Computed values

According to PBEsol on HSE06 geometries, a C–vacancy defect pair (C(Ge)–V(Ge)) in germanium-I (at the measured lattice, charge -2, spin 1, about Cs symmetry, nucleus: Ge with 3 Ge at 2.49 to 2.52 Å, 4.19 Å from the atom with the most spin, mean of 2 alike) (remark: the isotropic part lacks core polarization) has a ⁷³Ge isotropic HF parameter a of -66.6 MHz and a ⁷³Ge axial hyperfine parameter b (defined by A∥ = a + 2b) of -2.39 MHz. According to r²SCAN on HSE06 geometries, Fe on Si's site in zinc-blende SiGe (F-43m) (an ordered alloy, charge -2, spin 2, about Td symmetry, nucleus: Ge with 4 Si at 2.39 to 2.40 Å, 9.92 Å from the atom with the most spin, mean of 12 alike) (remark: the isotropic part lacks core polarization) has a ⁷³Ge isotropic HF parameter a of 1.01 MHz and a ⁷³Ge axial hyperfine parameter b (defined by A∥ = a + 2b) of -0.08 MHz. At the r²SCAN on HSE06 geometries level, an Al–Y defect pair (Al(Ge)–Y(Ge)) in α-quartz germanium oxide (charge -1, spin 1/2, about C1 symmetry, nucleus: Ge with 4 O at 1.72 to 1.75 Å, 3.09 Å from the atom with the most spin) (remark: the isotropic part lacks core polarization) shows a ⁷³Ge isotropic HF parameter a of 0.54 MHz and a ⁷³Ge axial hyperfine parameter b (defined by A∥ = a + 2b) of -0.09 MHz.